First-principles data

crystal & symmetry & method & result \\
\hline
Co-Rh compound Co$_{3}$Rh$_{2}$ & I4/mmm, No. 139 & r2SCAN & site-projected magnetic moment of Rh 1.00 Bohr magnetons \\
calcium aluminum osmium oxide (CaAlOsO$_{6}$) & P-31c, No. 163 & r2SCAN & site-projected magnetic moment of Os 0.46 Bohr magnetons; site-projected magnetic moment of O 0.03 Bohr magnetons \\
Ti-Mn-Pd-Al compound Ti$_{3}$MnPd$_{2}$Al$_{3}$ & P-62m, No. 189 & r2SCAN & site-projected magnetic moment of Ti 0.21 Bohr magnetons; site-projected magnetic moment of Mn -0.35 Bohr magnetons; site-projected magnetic moment of Pd 0.04 Bohr magnetons \\
CuAmOS & P4/nmm & r2SCAN & site-projected magnetic moment of Cu -0.03 Bohr magnetons; site-projected magnetic moment of Am 5.42 Bohr magnetons; site-projected magnetic moment of O -0.07 Bohr magnetons \\
sodium chromium vanadium oxide (Na$_{4}$CrV$_{3}$O$_{8}$) & C2/m, No. 12 & r2SCAN+U & site-projected magnetic moment of Cr 2.43 Bohr magnetons \\
PuOBr$_{2}$ & Immm, No. 71 & r2SCAN+rVV10 & site-projected magnetic moment of Pu 3.45 Bohr magnetons; site-projected magnetic moment of O -0.12 Bohr magnetons; site-projected magnetic moment of Br -0.04 Bohr magnetons \\
FePd12Cu3 & P4/mmm & r2SCAN & site-projected magnetic moment of Fe 3.56 Bohr magnetons \\
EuLiP$_{3}$O$_{9}$ & P-1, No. 2 & r2SCAN & site-projected magnetic moment of Eu 6.77 Bohr magnetons \\
palladium ruthenium fluoride (PdRuF$_{5}$) & P-1, No. 2 & r2SCAN & site-projected magnetic moment of Pd 1.16 Bohr magnetons \\
uranium tantalum oxide (UTa$_{3}$O$_{10}$) & Fddd, No. 70 & r2SCAN+U & site-projected magnetic moment of U 0.78 Bohr magnetons \\
potassium iron palladium fluoride (KFePdF$_{6}$) & P312, No. 149 & r2SCAN+U & site-projected magnetic moment of Fe 4.09 Bohr magnetons; site-projected magnetic moment of Pd -1.42 Bohr magnetons \\
Y-Cu-Ga compound Y$_{2}$CuGa$_{2}$ & P4/mbm, No. 127 & r2SCAN & site-projected magnetic moment of Y 0.04 Bohr magnetons \\
Ni3Ir & P63/mmc & r2SCAN & site-projected magnetic moment of Ni 0.91 Bohr magnetons; site-projected magnetic moment of Ir 0.93 Bohr magnetons \\
Ba4GaAl3 & Pmm2 & r2SCAN & site-projected magnetic moment of Ga 0.06 Bohr magnetons \\
barium platinum lead hydride (BaPtPbH$_{2}$) & P6$_{3}$/mmc, No. 194 & r2SCAN & site-projected magnetic moment of Ba 0.04 Bohr magnetons; site-projected magnetic moment of Pt 0.05 Bohr magnetons; site-projected magnetic moment of Pb 0.12 Bohr magnetons \\
V-Fe-Pt compound V$_{2}$FePt & P4/mmm, No. 123 & r2SCAN & site-projected magnetic moment of V 1.50 Bohr magnetons; site-projected magnetic moment of Fe -2.64 Bohr magnetons; site-projected magnetic moment of Pt 0.08 Bohr magnetons \\